[r2SCAN] amorphous InGaZnO4, O atom (bonded to 1 Ga and 3 Zn; 3.60 Å from the defect) at an O vacancy holding two H (charge 0; as two H on metals; the missing O was bonded to 1 Ga and 3 Zn; nearest metals Zn at 1.7 Å, Zn at 1.9 Å, Zn at 2.5 Å, Ga at 3.1 Å and In at 3.4 Å) (remark: such values missed their lab check; a learned potential made the glass): ¹⁷O quadrupolar coupling constant C_Q = -2.53 MHz, quadrupole asymmetry parameter η = 0.79